According to harmonic transition-state theory on r²SCAN+rVV10//rev-vdW-DF2, cleavage of hydrogen from surface-bound CH2CH(CH2)NH, with CH2CH(CH2)N and H both staying adsorbed, on NiAl(100) terminated by aluminum (remark: the same calculation in rev-vdW-DF2 missed its lab check on barriers) has a log₁₀ of the forward rate constant k_f (s⁻¹) at 200 °C of -4.8, a log₁₀ of the forward rate constant k_f (s⁻¹) at 300 °C of -1.6, a log₁₀ of the forward rate constant k_f (s⁻¹) at 400 °C of 0.7 and a log10 of the reverse reaction rate per site in s⁻¹ at unit coverages and 300 °C of 0.3.

According to harmonic transition-state theory on rev-vdW-DF2, the step from cyclo[CCHCH2CHCCHCH2CH]* and O* (initial state) to cyclo[CCCH2CHCCHCH2CH]* and OH* (final state) on the Pt(111) facet (remark: this method missed its lab check on barriers) has a log10 of the site-normalized forward rate constant in s⁻¹ at unit coverages, 200 °C of -0.8, a log10 of the site-normalized forward rate constant in s⁻¹ at unit coverages, 300 °C of 1.7, a log10 of the site-normalized forward rate constant in s⁻¹ at unit coverages, 400 °C of 3.5 and a log10 of the reverse reaction rate per site in s⁻¹ at unit coverages and 300 °C of 3.2.